First-principles data

compound, system, theory, remark, result
"hydroxylated wurtzite ZnO(0001), with 5.6 bridging OH per nm²", "ordered monolayer of the silanetriol C10H7F17O3Si (O-H* + R-Si(OH)3 → O-Si(OH)2R* + H2O, R = 1H,1H,2H,2H-perfluorodecyl), 3.7 molecules per nm², 2 per cell", BEEF-vdW on rev-vdW-DF2 geometries, "this kind of calculation missed its lab check; the polar slab has an unscreened field; such changes were mostly too negative; the silanes aren't cross-linked; protons moved, so the layer isn't quite the equation's product; includes a rearrangement of the surface", "ΔWF upon coating (vacuum-level offset, band bending not included) 4.22 eV"
adsorbate-free θ-phase TaN(0001) with Ta as the top layer, "ordered monolayer of the thiol C4H10S (R-SH → RS* + ½ H2, R = butyl), 5.38 molecules per nm², 2 per cell", rev-vdW-DF2, this kind of calculation missed its lab check; such changes were mostly too negative, overlayer-induced change in work function ΔW -2.60 eV
bare (1-102) surface of α-Al2O3, "ordered monolayer of the alcohol C10H5F17O (R-OH → RO* + H*, R = 1H,1H,2H,2H-perfluorodecyl, H* on a surface anion), 2.05 molecules per nm², 1 per cell", rev-vdW-DF2, this kind of calculation missed its lab check; such changes were mostly too negative, "ΔWF upon coating (vacuum-level offset, band bending not included) -0.88 eV"
bare Pt(111), "ordered monolayer of the alcohol C12H26O (R-OH → RO* + ½ H2, R = dodecyl), 5 molecules per nm², 1 per cell", optB88-vdW on rev-vdW-DF2 geometries, this kind of calculation missed its lab check; such changes were mostly too negative; noisy by about 0.05 eV, overlayer-induced change in work function ΔW -1.26 eV
pristine Ni(111), "ordered monolayer of the phosphonic acid C8H19O3P (R-PO(OH)2 → RPO3H* + ½ H2, R = octyl), 3.85 molecules per nm², 1 per cell", optB88-vdW on rev-vdW-DF2 geometries, this kind of calculation missed its lab check; such changes were mostly too negative; noisy by about 0.05 eV, overlayer-induced change in work function ΔW -1.13 eV
"bare tetragonal SrTiO3(001), SrO-ended", "ordered monolayer of the phosphonic acid C4H11O3P (R-PO(OH)2 → RPO3H* + H*, R = butyl, H* on a surface anion), 3.3 molecules per nm², 1 per cell", optB88-vdW on rev-vdW-DF2 geometries, "this kind of calculation missed its lab check; such changes were mostly too negative; protons moved, so the layer isn't quite the equation's product", "ΔWF upon coating (vacuum-level offset, band bending not included) 2.74 eV"
"bare WC(0001), ending in W", "ordered monolayer of the carboxylic acid C19H38O2 (R-COOH → RCOO* + ½ H2, R = octadecyl), 5.47 molecules per nm², 2 per cell", r²SCAN+rVV10 on rev-vdW-DF2 geometries, "this kind of calculation missed its lab check; such changes were mostly too negative; a carboxylate has bent over, and binds through its carbon too", overlayer-induced change in work function ΔW -1.38 eV
bare Ru(0001), "ordered monolayer of C6H6O (R-OH → RO* + ½ H2, R = phenyl), 3.97 molecules per nm², 2 per cell", r²SCAN+rVV10 on rev-vdW-DF2 geometries, "this kind of calculation missed its lab check; such changes were mostly too negative; a ring has leant over, and binds through its carbons", overlayer-induced change in work function ΔW -0.97 eV
bare monoclinic ZrO2(-111), "ordered monolayer of the phosphonic acid C11H26NO3P (R-PO(OH)2 → RPO3H* + H*, R = 11-aminoundecyl, H* on a surface anion), 2.25 molecules per nm², 1 per cell", rev-vdW-DF2, "this kind of calculation missed its lab check; such changes were mostly too negative; protons moved, so the layer isn't quite the equation's product", "ΔWF upon coating (vacuum-level offset, band bending not included) -1.48 eV"
pristine Ir(111), "ordered monolayer of the thiol C11H24OS (R-SH → RS* + ½ H2, R = 11-hydroxyundecyl), 3.93 molecules per nm², 1 per cell", r²SCAN+rVV10 on rev-vdW-DF2 geometries, this kind of calculation missed its lab check; such changes were mostly too negative, overlayer-induced change in work function ΔW -2.21 eV
unpassivated (110) face of rutile-structured GeO2, "ordered monolayer of the carboxylic acid C19H38O2 (R-COOH → RCOO* + H*, R = octadecyl, H* on a surface anion), 2.8 molecules per nm², 1 per cell", rev-vdW-DF2, this kind of calculation missed its lab check; sensitive to the slab's thickness; such changes were mostly too negative, "ΔWF upon coating (vacuum-level offset, band bending not included) -2.52 eV"
pristine Nb(110), "ordered monolayer of the thiol C12H26S (R-SH → RS* + ½ H2, R = dodecyl), 4.34 molecules per nm², 1 per cell", rev-vdW-DF2, this kind of calculation missed its lab check; such changes were mostly too negative, overlayer-induced change in work function ΔW -2.13 eV
pristine Co(0001), "ordered monolayer of the carboxylic acid C13H10O2 (R-COOH → RCOO* + ½ H2, R = biphenyl-4-yl), 3.81 molecules per nm², 2 per cell", rev-vdW-DF2, this kind of calculation missed its lab check; such changes were mostly too negative, overlayer-induced change in work function ΔW -1.59 eV
bare W(110), "ordered monolayer of the amine C6H7N (R-NH2 → RNH2*, R = phenyl), 3.54 molecules per nm², 1 per cell", BEEF-vdW on rev-vdW-DF2 geometries, "this kind of calculation missed its lab check; such changes were mostly too negative; a ring has leant over, and binds through its carbons", overlayer-induced change in work function ΔW -1.83 eV
clean AlN(10-10) surface, "ordered monolayer of the alcohol C12H26O (R-OH → RO* + H*, R = dodecyl, H* on a surface anion), 4.32 molecules per nm², 2 per cell", rev-vdW-DF2, this kind of calculation missed its lab check; such changes were mostly too negative, "ΔWF upon coating (vacuum-level offset, band bending not included) -0.19 eV"
pristine Cu(110), "ordered monolayer of the phosphonic acid C18H39O3P (R-PO(OH)2 → RPO3H* + ½ H2, R = octadecyl), 4.46 molecules per nm², 2 per cell", optB88-vdW on rev-vdW-DF2 geometries, this kind of calculation missed its lab check; such changes were mostly too negative; noisy by about 0.05 eV; a thicker slab binds a little more weakly, overlayer-induced change in work function ΔW -0.46 eV
clean RuAl(110) surface, "ordered monolayer of the carboxylic acid C7H6O2 (R-COOH → RCOO* + ½ H2, R = phenyl), 3.19 molecules per nm², 2 per cell", rev-vdW-DF2, "this kind of calculation missed its lab check; r2SCAN+rVV10's magnetism here may be an artefact; such changes were mostly too negative; a carboxylate has bent over, and binds through its carbon too; a ring has leant over, and binds through its carbons", overlayer-induced change in work function ΔW -1.14 eV
bare GaN(10-10), "ordered monolayer of the phosphonic acid C8H19O3P (R-PO(OH)2 → RPO3H* + H*, R = octyl, H* on a surface anion), 4.06 molecules per nm², 2 per cell", optB88-vdW on rev-vdW-DF2 geometries, "this kind of calculation missed its lab check; such changes were mostly too negative; protons moved, so the layer isn't quite the equation's product", "ΔWF upon coating (vacuum-level offset, band bending not included) 0.46 eV"
pristine Rh(111), "ordered monolayer of the carboxylic acid C3H6O2 (R-COOH → RCOO* + ½ H2, R = ethyl), 5.36 molecules per nm², 1 per cell", optB88-vdW on rev-vdW-DF2 geometries, this kind of calculation missed its lab check; such changes were mostly too negative; noisy by about 0.05 eV, overlayer-induced change in work function ΔW -1.65 eV
pristine Al(111), "ordered monolayer of the carboxylic acid C5H10O2 (R-COOH → RCOO* + ½ H2, R = butyl), 3.63 molecules per nm², 1 per cell", rev-vdW-DF2, this kind of calculation missed its lab check; such changes were mostly too negative; a thicker slab binds a little more weakly, overlayer-induced change in work function ΔW -1.25 eV
pristine Au(111), "ordered monolayer of the phosphonic acid C7H9O3P (R-PO(OH)2 → RPO3H* + ½ H2, R = benzyl), 4.58 molecules per nm², 2 per cell", rev-vdW-DF2, this kind of calculation missed its lab check; such changes were mostly too negative; without the herringbone reconstruction, overlayer-induced change in work function ΔW -0.29 eV
clean NiAl(110) surface, "ordered monolayer of the carboxylic acid C13H23F3O2 (R-COOH → RCOO* + ½ H2, R = 12,12,12-trifluorododecyl), 4.33 molecules per nm², 1 per cell", rev-vdW-DF2, this kind of calculation missed its lab check; such changes were mostly too negative, overlayer-induced change in work function ΔW -0.42 eV
pristine Ta(110), "ordered monolayer of the phosphonic acid C18H39O3P (R-PO(OH)2 → RPO3* + H2, R = octadecyl), 3.72 molecules per nm², 2 per cell", BEEF-vdW on rev-vdW-DF2 geometries, this kind of calculation missed its lab check; such changes were mostly too negative, overlayer-induced change in work function ΔW -2.58 eV
unpassivated (110) face of rutile-structured TiO2, "ordered monolayer of the phosphonic acid C11H25O4P (R-PO(OH)2 → RPO3H* + H*, R = 11-hydroxyundecyl, H* on a surface anion), 5.23 molecules per nm², 2 per cell", r²SCAN+rVV10 on rev-vdW-DF2 geometries, "this kind of calculation missed its lab check; sensitive to the slab's thickness; such changes were mostly too negative; not every molecule is bonded to the surface; protons moved, so the layer isn't quite the equation's product", "ΔWF upon coating (vacuum-level offset, band bending not included) -0.22 eV"